Computed values

r²SCAN+rVV10 run on Cs2HgO2 (I4/mmm), (101) surface plane, terminated by Cs over O finished: surface formation energy = 0.3 J/m^2
r²SCAN+U run on AlMoO4 (Cmmm), (311) surface plane, terminated by O over O and AlMo finished: surface formation energy = 1.2 J/m^2
r²SCAN run on NbWB3 (Cmcm), (010) surface, ending in W over B finished: surface formation energy = 3.1 J/m^2
r²SCAN+rVV10 run on Ge5Te6 (C2/m), (010) surface, ending in half a plane of GeTe2 over Ge finished: surface formation energy = 0.3 J/m^2
r²SCAN run on Zr3Al (Pm-3m), (111) surface, ending in Zr3Al over Zr3Al finished: surface formation energy = 1.8 J/m^2
r²SCAN run on Zr5Sb3P (P63/mcm), (10-10) surface, ending in Sb over Zr finished: surface formation energy = 1.2 J/m^2
r²SCAN run on MgGa2SiAs4 (I-42m), (102) surface plane, terminated by MgGa2SiAs4 over MgGa2SiAs4 finished: surface formation energy = 0.7 J/m^2
r²SCAN+U run on Ga2AlVO6 (C2/c), (100) surface plane, terminated by Ga over O finished: surface formation energy = 1.4 J/m^2
r²SCAN run on Mg3RuPd2Sn3 (P-62m), (10-10) surface plane, terminated by Mg over Pd finished: surface formation energy = 1.1 J/m^2
r²SCAN+rVV10 run on Sr4Te3Se (P2/c), (010) surface plane, terminated by Sr2TeSe over Sr2Te2 finished: surface formation energy = 0.8 J/m^2
r²SCAN run on Pr3Tl5 (Cmcm), (110) surface plane, terminated by Tl over Tl and 2 Pr finished: surface formation energy = 0.8 J/m^2
r²SCAN run on CuAl (P21/m), (10-3) surface plane, terminated by CuAl over CuAl finished: surface formation energy = 1.5 J/m^2
r²SCAN+rVV10 run on Ba(OH)2·H2O (Pmc21), (110) surface plane, terminated by O (out of OH) over H (out of OH) and BaH finished: surface formation energy = 0.6 J/m^2
r²SCAN run on Al6(BO3)5F3 (P63/m), (0001) surface, ending in BO3 over 3 Al finished: surface formation energy = 1.4 J/m^2
r²SCAN+U run on Co2IrO6 (P42/mnm), (110) surface plane, terminated by O (out of 3 O) over 2 O (out of 3 O) and Co4Ir2O6 finished: surface formation energy = 1.5 J/m^2
r²SCAN run on Fe3AlC (R-3m), (11-20) surface, ending in half a plane of Fe over FeAlC finished: surface formation energy = 2.3 J/m^2